Computed values

orthorhombic TiGe₂ (Fddd), (001)-oriented surface, C54 structure, axes b < a < c, 17.5 Å slab, relaxed in the 1×1 cell, cut between atomic planes 2.19 Å apart, with Ti and Ge outermost on both sides, for the Ti atom 2.36 Å below the outermost atom; r²SCAN (remark: the slab may have begun to change phase, so it may depend on the thickness); outward displacement from the ideal bulk position -0.04 Å; in-plane displacement from the bulk position 0.00 Å; Bader charge 1.24 e; d_min(Ti-Ge) 2.598 Å
cubic BaF₂ (Fm-3m), (100)-oriented surface, fluorite-type structure, 15.5 Å slab, relaxed in the 1×1 cell, a cut that shares one atomic plane's atoms between the two sides, with F outermost on both sides, for the Ba atom 1.00 Å below the outermost atom; r²SCAN; outward displacement from the ideal bulk position 0.00 Å; in-plane displacement from the bulk position 0.11 Å; Bader charge 1.71 e; d_min(Ba-F) 2.551 Å
cubic ZrN (Fm-3m), (111)-oriented surface, 15.9 Å slab, relaxed in the 1×1 cell, cut between atomic planes 1.32 Å apart, with N outermost on one side and Zr on the other, on the side cut with Zr outermost, for the N atom 1.28 Å below the outermost atom; r²SCAN (remark: r2SCAN probably overstates the clean faces' magnetism); outward displacement from the ideal bulk position 0.00 Å; in-plane displacement from the bulk position 0.00 Å; Bader charge -1.99 e; d_min(N-Zr) 2.269 Å; site-resolved magnetic moment 0.01 Bohr magnetons
cubic Cu₃Au (Pm-3m), (100)-oriented surface, L12 structure, 18.7 Å slab, relaxed in the 1×1 cell, cut between atomic planes 1.87 Å apart, with Cu outermost on one side and Cu and Au on the other, on the side cut with Cu outermost, for the Au atom 1.80 Å below the outermost atom; r²SCAN; outward displacement from the ideal bulk position 0.01 Å; in-plane displacement from the bulk position 0.00 Å; Bader charge -0.55 e; d_min(Au-Cu) 2.594 Å